Computed values

* Ti₂MoSi₂ (space group #127), Cr_Mo defect, 1 in 6: r²SCAN+rVV10 energy of substitution 0.91 eV
* Cd₃Hg₂STe₄(010) surface (space group #1), 9.0 Å film: r²SCAN+SOC (remark: doubtful: it includes the strain energy of another functional's geometry) surface energy γ 0.22 J/m^2
* Mn₂CoAl (space group #216), Pb_Al defect, 1 in 8: DFT-r2SCAN calculated ε(lowest unoccupied) − ε(highest occupied) 0.000 eV
* NaAg2TlSe2 (space group P-3m1), (11-20) surface, 11.1 Å film: DFT-HSE06 calculated Eg 1.22 eV
* PdZn₅(010) surface (space group #38), 5.6 Å film: DFT-HSE06 workfunction 4.31 eV
* Zn4S3Se (space group Cm), neutral S vacancy (site 1 of 6), 32-atom cell: r²SCAN+D3(BJ)-ATM calculated largest eigenvalue gap in the neighborhood of the Fermi level 1.942 eV, calculated ε(lowest unoccupied) − ε(highest occupied) 1.942 eV
* FePt₃Ga (space group #15): TM calculated Eg 0.00 eV
* CoPt₂Pd(110) surface (space group #123), 7.6 Å film: DFT-r2SCAN average nearest-neighbor distance ⟨dNN⟩ 2.614 Å, slab thickness between the outermost nuclei 5.911 Å, smallest interatomic separation 2.561 Å
* W₃SnS₇Se (space group #156): GFN1-xTB (tight binding) (remark: doubtful: it relaxed to a cell whose proportions differ from the given one's by over 8%) near-Fermi-level density of states (DOS, window half-width ≈ 0.4 eV) 0.053 states/eV per atom
* Cs4Cl3Br (space group Cmmm): DFT-HSE06 cell parameter a 10.07 Å, lattice parameter b 14.24 Å, lattice parameter c 5.033 Å
* ordered GaAs₀.₃₇₅Sb₀.₆₂₅ (space group #1), neutral V_As defect (site 1 of 3), 32-atom cell, from the pure elements: r²SCAN+SOC (remark: doubtful: it includes the strain energy of another functional's geometry) ΔEf 3.04 eV
* CdSnZnO₃ (space group #11), neutral Cd_Sn defect, 24-atom cell: rVV10 calculated largest eigenvalue gap in the neighborhood of the Fermi level 0.423 eV, calculated ε(lowest unoccupied) − ε(highest occupied) 0.423 eV